Calculated properties

| crystal | system | method | remark | result |
|---|---|---|---|---|
| amorphous In-Ga-Zn-O (In:Ga:Zn = 10:1:1) | In atom (bonded to 5 O; 3.81 Å from the defect) at an O vacancy holding two H (charge 0; as two H on metals; the missing O was bonded to 3 In and 1 Zn; nearest metals In at 2.1 Å, In at 2.2 Å, Zn at 2.3 Å, In at 3.1 Å and In at 3.2 Å) | r2SCAN | such values missed their lab check, which had only other elements; a learned potential made the glass | quadrupole coupling C_Q of ¹¹⁵In -136 MHz; field-gradient asymmetry η 0.59 |
| the aqueous oxidation of the Si-Si bond of SiH3-SiH3 (a cluster model of silicon) by H2O2 | 3 further explicit waters, etchant at 1 mol/L, multistep oxidation | ωB97M-V/SMD//B3LYP-D4 | this method missed its lab check | gas-phase electronic part of the Gibbs energy barrier at 25 °C 92.6 kJ/mol; continuum solvation part of the Gibbs energy barrier at 25 °C -2.1 kJ/mol; zero-point part of the Gibbs energy barrier at 25 °C -2.0 kJ/mol; thermal enthalpy part of the Gibbs energy barrier at 25 °C -3.0 kJ/mol; entropic (-TΔS) part of the Gibbs energy barrier at 25 °C 52.4 kJ/mol |
| RuAl (CsCl structure) Σ3 (111)[1-10] STGB containing P substituted for Ru | 1.62 at/nm² of solute | PBEsol | not checked against measurements | segregation energy from the same sort of site in bulk RuAl (negative if bound) (most stable site) -1.81 eV |
| SiClCH2CHCH2* dissociation to SiCH2CHCH2* + Cl* on Si-terminated PtSi(011) (cell axes ordered b < a < c) | - | harmonic transition-state theory on rev-vdW-DF2 | this method missed its lab check on barriers; the barrier may be far too high, as the path may not begin at the reactant's lowest pose | log10 of the forward rate constant in s⁻¹ (200 °C) 6.4; log10 of the forward rate constant in s⁻¹ (300 °C) 7.5; log10 of the forward rate constant in s⁻¹ (400 °C) 8.3; log10 of the backward rate constant in s⁻¹ (300 °C, per site at unit coverages) 5.5 |